bare W(110) substrate, ordered monolayer of the carboxylic acid C7H5F9O2 (R-COOH → RCOO* + ½ H2, R = 1H,1H,2H,2H-perfluorohexyl); BEEF-vdW on rev-vdW-DF2 geometries (remark: this kind of calculation missed its lab check; at one density or more, a carboxylate has bent over, and binds through its carbon too); optimal packing density among 2.36, 2.83 and 3.54 (lowest energy per molecule): 2.36 molecules/nm²
decomposition of surface-bound SiCl$_{2}$OCH$_{3}$ to surface-bound SiClOCH$_{3}$ and Cl on Si-terminated ZrSi$_{2}$(021) (c < a < b); rev-vdW-DF2 (remark: not checked against measurements); Δ$_{r}$E for separately adsorbed species: -0.29 eV
perovskite-type BaTiO$_{3}$ in which sodium replaces 1 of the barium atoms and fluorine replaces 1 of the oxygen atoms in 8 formula units, zero-stress geometry in P1, lowest-energy atomic arrangement found, axes chosen so that a$_{pc}$ ≤ b$_{pc}$ ≤ c$_{pc}$; PBEsol on r2SCAN+rVV10 geometries (remark: not checked against measurements; functionals give different space groups); average BEC of F along a: -1.37 e; average Born effective charge of F along the b axis: -1.34 e; average Born effective charge of F along the c axis: -2.44 e
4H-SiC (P63mc), C on Si's site next to Si on C's site, 4H polytype, charge +1, Cs symmetry; HSE06 at r2SCAN's lattice; average C–C bond length over 3 bonds to the defect C in a 96-site supercell with one k-point: 1.646 Å; length of the Si–C bond at the defect center in a supercell of 96 lattice sites with single-k-point sampling: 1.837 Å
HfO$_{2}$($\bar{1}$11) (monoclinic, hydroxylated, terminal OH 2.3/nm², bridging OH 2.3/nm²), band of the symmetric Si-Cl stretch of Cl bonded to Si (mixed with the Hf-O stretch of O bonded to Hf and Si; Si-Si stretch of Si bonded to three Cl and Si; the higher in wavenumber of 2 such; one mode per cell) at the reacting site after the step O-H* + Si2Cl6 → O-Si(SiCl3)Cl2* + HCl (SiCl3 = trichlorosilyl), cell covering 1.3 square nanometres; DFT (PBEsol) (remark: not checked against measurements; the product may have lower forms); infrared intensity I$_{⊥}$ (per cell, field perpendicular to the surface plane): 120 km/mol
gaseous Ge(NMe2)2, name: bis(dimethylamido)germanium; binary-encounter-Bethe (BEB) theory on G0W0 levels//ωB97X-D3(BJ) (remark: not checked against measurements); electron energy at the ionization cross section maximum: 70 eV
a-InGaZnO$_{4}$ (low density, 5.24 g/cc), O atom (bonded to 1 In and 2 Ga; 2.61 Å from the defect) at an O vacancy with one H 3.1 Å away (charge -1; as H on metal; the missing O was bonded to 1 In, 2 Ga and 1 Zn; the metals nearest to the vacant site are Zn at 1.6 Å, In at 2.0 Å, Ga at 2.3 Å, In at 3.2 Å and Ga at 3.4 Å); r2SCAN meta-GGA (remark: such values missed their lab check; a learned potential made the glass; it may ionize in a larger cell; metals trap two of the electrons, and in HSE06 such forms are almost never as stable as charge +1; the sign means little, as η is near 1); NQCC C_Q for ¹⁷O: 4.75 MHz; EFG asymmetry parameter η: 0.95
amorphous gallium zinc oxide with an atomic Ga:Zn ratio of 1:1, Ga atom (bonded to 4 O; to 5 O without the defect; 3.20 Å from the defect) at interstitial H (charge -1; as H on metal; nearest metals Zn at 1.6 Å, Zn at 1.8 Å, Ga at 3.1 Å, Ga at 3.2 Å and Zn at 3.3 Å); r2SCAN meta-GGA (remark: not checked against measurements; a learned potential made the glass; usually not the lowest form at this charge; without the cell's charged background, about 0.2 eV higher per unit of positive charge; with the core hole its sign may differ); initial-state Ga 1s core-level binding energy shift relative to the Ga average in the defect-free film: -0.12 eV; Ga 1s binding energy shift in the initial-state approximation, relative to the same atom without the defect: -0.28 eV